Crystal & Symmetry & Theory & Result \\
\hline
Li3BN2 & I41/amd & r2SCAN & quadrupole coupling size (N) 0.527 MHz; highest NQR line (N) 0.401 MHz \\
rhombohedral La2 Mg7 & R$\bar{3}$m & r2SCAN & interband ε2 (0.5 eV) 82; interband ε2 (0.75 eV) 62; interband ε2 (1 eV) 38; interband ε2 (1.25 eV) 31; interband ε2 (1.5 eV) 29; interband ε2 (2 eV) 17 \\
rhombohedral Pd4 Sc1 Y1 Zn2 & R$\bar{3}$m & r2SCAN & reflectance (450 nm) 35 %; reflectance (550 nm) 48 %; reflectance (633 nm) 50 %; reflectance (650 nm) 54 % \\
Y3NiPt8 & Cm & r2SCAN & nearest neighbours (Pt–Pt) 2.65 Å; nearest neighbours (Ni–Pt) 2.75 Å; nearest neighbours (Y–Ni) 2.82 Å; nearest neighbours (Y–Pt) 2.88 Å \\
triclinic Ba2 Cu1 Mn1 O14 P4 & P1 & r2SCAN+U shifted to the HSE06 gap & refractive index at 589 nm (at 4° from b) 1.66; refractive index at 589 nm (nearly perpendicular to the ab plane) 1.70; refractive index at 589 nm (nearly perpendicular to the bc plane) 1.74 \\
monoclinic Br6 K1 Re1 & C2/c & r2SCAN+rVV10 & states at Fermi level with spin-orbit coupling 0.38 per eV per atom \\
monoclinic Ag2 Na2 Np1 Se4 & C2/m & r2SCAN & nearest neighbours (Ag–Se) 2.61 Å; nearest neighbours (Np–Se) 2.85 Å; nearest neighbours (Na–Se) 3.00 Å \\
Cs3PuCl7 & Cm & r2SCAN+rVV10 & nearest neighbours (Pu–Cl) 2.58 Å; nearest neighbours (Cs–Cl) 3.36 Å \\
La4SiTe2Se & P2/m & r2SCAN+rVV10 & mean Bader basin volume (La) 24.2 Å³; mean Bader basin volume (Si) 36.6 Å³; mean Bader basin volume (Te) 42.5 Å³; mean Bader basin volume (Se) 34.1 Å³ \\
hexagonal Ag2 Ba1 & P6/mmm & r2SCAN & plasma frequency 4.07 eV; rms Fermi velocity 7.54 ×10⁵ m/s; resistivity times mean free path 22.9 ×10⁻¹⁶ Ω m²; lowest plasma frequency 3.26 eV; highest plasma frequency 4.42 eV; resistivity times mean free path along best axis 19.7 ×10⁻¹⁶ Ω m² \\
tetragonal Ca2 F7 Rb3 & I4/mmm & r2SCAN & formation energy -3.58 eV/atom \\
tetragonal K1 P1 Pt1 S4 & I4/mcm & HSE06 & calculated least direct gap 2.98 eV; calculated band gap with spin-orbit coupling 2.78 eV; calculated least direct gap with spin-orbit coupling 2.94 eV \\
orthorhombic Ge4 Li2 O9 & Pca2$_1$ & r2SCAN shifted to the HSE06 gap & refractive index at long wavelengths 1.72; electronic permittivity 2.97; refractive index at 589 nm 1.74; birefringence at long wavelengths 0.002; birefringence at 589 nm 0.003; Abbe number 51 \\
La2PtSn & Amm2 & r2SCAN & nearest neighbours (Pt–Sn) 2.98 Å; nearest neighbours (La–Pt) 3.06 Å \\
monoclinic Ca2 In1 Ir2 Sn3 & Cm & r2SCAN & states at Fermi level with spin-orbit coupling 0.39 per eV per atom \\
hexagonal B6 V1 Y2 & P6/mmm & r2SCAN & interband ε2 (3 eV) 11; interband ε2 (5 eV) 9.6 \\